O6Se2Ti (P21/c), +1.6% biaxial strain in (001), no Poisson relaxation; MACE-MPA-0 (machine-learned potential); E_strained − E_unstrained: 2.934 meV per atom; average in-plane normal stress (+ tensile, − compressive): 1.873 GPa
K3TaO8 (I-42m), +1.6% biaxial strain in the (001) plane, other dimensions held; GGA-PBEsol; E_strained − E_unstrained: 1.873 meV per atom; average in-plane normal stress (+ tensile, − compressive): 1.577 GPa